- the gas-phase insertion VOCl3 + SiF2 → VO(SiClF2)Cl2: ωB97M-V//ωB97X-D3(BJ) (remark: this method missed its lab check on activation energies) singlet TS enthalpy relative to isolated reactants (T = 298 K) 11.3 kJ/mol
- a-GaZnO (Ga:Zn = 1:5), Zn atom (bonded to 4 O at 1.91 to 2.09 Å), quenched, defect-free, sample ID 4: r2SCAN with semicore states (remark: such values missed their lab check; a learned potential made the glass) C_Q(⁶⁷Zn) 27.6 MHz
- a-InGaO (In:Ga = 1:2), O atom (bonded to 1 In and 2 Ga; 2.96 Å from the defect) at an O vacancy holding two H (charge +2; as one H on metal and a hydroxyl; the missing O was bonded to 2 In and 1 Ga; nearest metals Ga at 1.9 Å, In at 2.7 Å, Ga at 3.0 Å, Ga at 3.2 Å and In at 3.4 Å): LAK on r2SCAN geometries (remark: such values missed their lab check; a learned potential made the glass) C_Q(¹⁷O) 5.30 MHz
- gaseous W(PH3), name: (phosphine)tungsten: B2GP-PLYP-D3(BJ)//ωB97X-D3(BJ) (remark: not checked against measurements; a ground state's spin is unsure; the neutral has a lower form; this method's vertical and adiabatic electronic energies are in an impossible order, so at least one is poor) EA_ad (rearranged anion structure) 2.09 eV
- β-gallium oxide, complex formed by a Zn-on-Ga substitution and a N-on-O substitution (Zn_Ga–N_O), charge +3, spin 1/2, on the Ga site with 4 O at a mean 1.84 Å and the O site with 3 Ga at a mean 1.91 Å, about Cs symmetry, nucleus: O with 1 Zn at 1.92 Å and 3 Ga at 1.94 to 2.00 Å, 2.6 Å from the atom with the most spin: r2SCAN on HSE06 geometries nuclear quadrupole coupling constant of ¹⁷O -1.57 MHz, net unpaired spin inside the atomic Voronoi polyhedron 0.026 electrons
- bond-cleaving attack of water, assisted by NH₃, on the Si–N bond of the SiON cluster model Si(OSiH₃)₂(NH₂)-NHSiH₃ in the aqueous phase, explicit solvation by 3 further H2O, 1 mol dm⁻³ etchant, associative mechanism as an alternative to the lowest route found: LC-ωPBE-D3(BJ)/SMD//B3LYP-D4 (remark: this method missed its lab check; ωB97M-V's Si-N barriers are far below those from measured etch rates) Gibbs free energy barrier at 25 °C (largest rise from the reactants or any preceding minimum) 52.0 kJ/mol
- alpha-quartz germanium dioxide [P3₁21], As-on-O substitution (As_O): HSE06 As off-site displacement, q = +5 2.20 Å
- the reaction Ni(Me-amd)2(g) + 1/3 Si3H8(g) → NiSi(s) + 2 CH3NC(CH3)NCH2(g) + 7/3 H2(g), Me-amd: N,N'-dimethylacetamidinate: CCSD(T) with measured sublimation enthalpies and rev-vdW-DF2's formation energy of the solid Δ_rH(298 K) 0.46 eV
- fluorine-passivated wurtzite ZnO(10-10) with 11.9 fluorine atoms per nm², ligand transfer F* + PCl3 → Cl* + PFCl2, which hands Cl to a top Zn atom (originally bonded to 4 F and 1 O), 1.34 nm^2 surface supercell: r2SCAN+rVV10 (remark: not checked against measurements; the surface is metastable, as it has a lower form) energy of adsorption before the reaction step (negative if bound) -0.68 eV, final-state energy before desorption, relative to the separated reactants -0.84 eV, energy of reaction from isolated reactants to desorbed products, with the surface in its most stable structure found -0.89 eV
- hexagonal NbSi₂ (niobium disilicide) [P6₂22], Pd diffusion via vacancies, Si-site species + V_Si pair, chemical-potential range cut off by elemental precipitation or spontaneous vacancies, stability against other compounds not imposed: RPBE on r2SCAN geometries (remark: the same calculation in r2SCAN missed its lab check; diffusion in real samples may be far faster) activation energy of diffusion with equilibrium vacancies, Nb-rich 2.09 eV, activation energy of diffusion with equilibrium vacancies, Si-rich 2.88 eV
- free-standing defect-free H-phase WSe₂ monolayer with one Cr adatom, at 6% biaxial tensile strain: rev-vdW-DF2 on r2SCAN+rVV10 geometries (remark: not checked against measurements; the top is a crossing of two electronic states; a trap on the path costs more to leave) penetration barrier through the sheet from the landing site 0.40 eV
- rhombohedral bismuth telluride [R-3m], Ge-on-Te substitution (Ge_Te), site 6c, coordination 3 Bi + 2 Te, d_mean = 3.36 Å: DD-RSH-CAM (remark: spin-orbit coupling matters here, and is left out; may be too deep; this method missed its lab check) double acceptor level (1-/2-) above E_v 0.24 eV, double acceptor level (1-/2-) below E_c 0.46 eV
- FE-phase HfO₂ (Pca21) with [Sr] = 6.25% of cation sites, compensating [V_O] = 3.12% of O sites and the dopants filling consecutive cation c-planes one by one, shift-across path via Pbcm (O crosses the cation planes), homogeneous reversal, Hf₃₀Sr₂O₆₂ cell, zero stress: LDA (remark: not checked against measurements) barrier height for polarization switching 155.0 meV per formula unit, energy difference between the reversed and initial states at fixed dopant positions -0.1 meV per formula unit, P_s along c (ΔP/2) 59.8 μC/cm2
- hydroxylated α-Al2O3(0001), with 15.3 bridging OH per nm², Cl atom (in Cl5Ga2; bonded to Ga; accepting an H bond from O; Cl-Ga 2.18 Å; one of 2 alike) of the adsorbed product of the step O-H* + Ga2Cl6 → O-Ga2Cl5* + HCl, coverage 0.73 per nm²: HSE06 ΔSCF on r2SCAN+rVV10 geometries (remark: its lab check passed, but had no case like this; the product may have lower forms) Cl 2p3/2 core-level binding energy (CLBE, from the surface's pre-adsorption vacuum level, aligned to one measured peak) 202.84 eV
- Ta₂O₅ in the amorphous state, reaction Ta-O + CH3OH → Ta-OCH3 + H-O of one molecule with one Ta-O bond, one typical bond, r = 2.03 Å, θ(Ta–O–Ta) = 130°/135° to it, nearest neighbors of attacked Ta: 6 O, of leaving O: 3 Ta: transition-state theory on r2SCAN+rVV10 (remark: not checked against measurements; a learned potential made the glass; other bonds change too; may be several orders of magnitude too high; the search is unsure in glasses with a metal; the attacked bond doesn't fully break; no tunnelling or back reaction) lg r at 25 °C (reaction frequency r per bond in s⁻¹, gas uptake equilibrated at 1 bar) -31.5
- intermediate of the gas-phase ligand exchange TiCpCl3 + Al(CH3)3 → Ti(CH3)Cl3 + Al(CH3)2Cp, spin singlet, original and newly formed bonds coexisting: ωB97X-D3(BJ) Ti–C distance (bond broken in the reaction) 2.65 Å, MBO(Ti–C) for the bond broken during the reaction 0.55, Al–C distance (bond broken in the reaction) 2.02 Å, MBO(Al–C) for the bond broken during the reaction 0.67, distance between the Ti and C atoms that become bonded in the reaction 2.34 Å, Mayer bond order of the new Ti–C bond made by the reaction 0.59